Computed values

| Compound | Case | Functional | Mean atoms-in-molecules (AIM) charge by Bader partitioning for added Cl with Ga coordination number 1 [e] | ⟨d(Cl–Ga)⟩ for added Cl bonded to 1 Ga [Å] |
|---|---|---|---|---|
| GaN(10-10), with one NH2 on each top Ga and one H on each top N, after replacing 4.1 NH2 per nm² by Cl | 0.99 nm² cell | r²SCAN+rVV10 | -0.65 | 2.218 |